DFT results

- near-interface N_O in an a-Al$_{2}$O$_{3}$/a-InGaZn$_{4}$O$_{7}$ stack, at a depth of 0.3 Å in amorphous Al$_{2}$O$_{3}$ from interface 1, with 1 Al, 1 Ga and 2 Zn nearest neighbors: HSE06 hybrid DFT (remark: one site in one model; the glass itself may hold the carrier; includes a wider rearrangement of the stack; not converged with the cell's size; an unsure charge correction; this method missed its lab check) E$_{t}$ − E$_{v}$ (+5/+4), a-InGaZn$_{4}$O$_{7}$ 0.83 eV, CTL (+5/+4) depth below the a-InGaZn$_{4}$O$_{7}$ CBM 1.64 eV, E$_{t}$ − E$_{v}$ (+5/+4), a-Al$_{2}$O$_{3}$ 0.70 eV, CTL (+5/+4) depth below the a-Al$_{2}$O$_{3}$ CBM 4.74 eV